First-principles data

- CaAl₂As₂ (P6₃/mmc): HSE03 calculated smallest direct gap 1.603 eV
- WAs₂ (C2/m): vdW-DF density of states within about 0.2 eV of the Fermi level 0.397 states/eV per atom
- Pt₇Ni₄ (P1̄), +2% biaxial strain in the (010) plane: vdW-DF-cx net magnetic moment 0.4 μB/atom
- CrOF₂ (P4/mmm): r2SCAN meta-GGA (remark: not the ground state) elastic Debye temperature 691.0 K
- SiMnSe₄ (C2/m): HSE06 hybrid DFT density of states within about 0.2 eV of the Fermi level 0.072 states/eV per atom, spin polarisation near the Fermi level 86.28 %, largest spin moment on one atom 3.621 μB
- Pd2NiSi4 (C2/m), +0.8% uniaxial strain along [100]: r2SCAN meta-GGA density of states within about 0.2 eV of the Fermi level 0.323 states/eV per atom, energy relative to the unstrained cell 0.273 meV/atom, uniaxial stress, positive in tension 0.832 GPa
- Ti₂RuNiBi₂ (I4̄2d), on the lattice of Ti2RuNiSb2: r2SCAN meta-GGA mean electron effective mass 0.87 m_e
- Lu2S3 (R-3m), +2% biaxial strain in the (0001) plane: HSE06+D3 calculated smallest direct gap 3.600 eV, hole mass (harmonic mean over directions) 0.825 m_e, energy relative to the unstrained cell 7.526 meV/atom, mean in-plane stress, positive in tension 2.389 GPa